- gas-phase dissociative ionization e⁻ + NbF5(SMe2) → NbF4(SMe2)⁺ + F + 2 e⁻: PBE0-D3(BJ)//ωB97X-D3(BJ) (remark: not checked against measurements) Eth (thermochemical, 0 K) 12.22 eV
- gas-phase dissociative attachment (e + ZrCl3(NSi2H6) → NSi2H6 + ZrCl3⁻): CCSD(T)//ωB97X-D3(BJ) (remark: not checked against measurements; a ground state's spin is unsure) Eth (thermochemical, 0 K) 3.31 eV
- gas-phase dissociative electron attachment e⁻ + Si(NMe2)2(OMe) → Si(NMe2)(OMe) + NMe2⁻: CCSD(T)//ωB97X-D3(BJ) (remark: not checked against measurements) Eth (thermochemical, 0 K) 1.38 eV
- gas-phase dissociative electron attachment e⁻ + V(SMe)4 → V(SMe)3 + SMe⁻: B2GP-PLYP-D3(BJ)//ωB97X-D3(BJ) (remark: not checked against measurements) Eth (thermochemical, 0 K) 1.48 eV